Simulation summary

We ran r2SCAN+DMFT at 600 K with a fixed double counting on CoNiAs$_4$ (P2$_1$/c) (double counting: fixed, bands: r2scan, kelvin: 600) (remark: with mostly assumed scattering) and found that its κ$_e$(600 K) from paramagnetic DMFT is 21.2 W m-1 K-1.